First-principles data

[PBE0] Sr2Hf7O16 (R-3): cell volume per atom = 12.5 Å³ per atom
[r2SCAN] BaMn2As2 (I4/mmm): cell volume per atom = 23.4 Å³ per atom
[r2SCAN] Sc4AgIn3 (P4/mmm), (111) face: work function Φ = 3.83 eV
[PBEsol] antifluorite Mg2Si: weighted surface energy γ̄ (Wulff shape) = 0.664 J/m², surface area fraction of the dominant form on the equilibrium crystal shape = 100 %, Wulff shape flatness = 1, elongation of the equilibrium morphology = 1, sphericity of the equilibrium crystal shape = 0.85, 5 nm particle formation energy = -0.032 eV per atom
[r2SCAN] Mg31ReC48 (Cm): bulk elastic modulus = 119 GPa
[HSE06] LiHgAsO4 (I-4): calculated min. direct gap = 3.69 eV
[r2SCAN+rVV10] Hg6Cd (P4/mmm): mass per unit volume = 12.54 g/cm³, cohesive energy (E_coh) = 0.79 eV per atom, density of states at the Fermi level = 0.29 per eV per atom
[the study of doping limits (r2SCAN, against HSE06's band edges)] CdGaPS (R3m): n-type doping limit below the conduction band minimum = -0.09 eV, p-type Fermi level limit above E_v = 0.45 eV, larger of the doping-limit offsets E_C − E_lim(n) and E_lim(p) − E_V = 0.45 eV
[r2SCAN+rVV10] AgAl3P2Te2 (P-4m2): elastic shear modulus = 26 GPa, Young's modulus (Y) = 69 GPa
[r2SCAN] Sc3Mg3In2 (Pm): surface energy γ of the lowest-energy face in its most stable termination = 0.93 J/m², Φ (lowest-energy face, lowest-energy termination) = 3.82 eV
[an optimally tuned hybrid (PBE-based)] Bi14MoO24 (P1): tuned short-range Hartree–Fock exchange fraction = 19.2 %, spread of the Wannier function used for tuning = 1.45 Å²
[a hydrogen-like model (on r2SCAN's band mass)] 4H-SiC, B_Si center (remark: a hydrogen-like estimate): deepest defect level measured from the nearest band edge = 0.16 eV, acceptor transition level relative to the valence band maximum = 0.16 eV